DFT results

DFT (PBE) run on tetragonal Hf₉Mn₈Ni₃ (I4/m) finished: largest atomic spin magnetic moment = 1.050 Bohr magnetons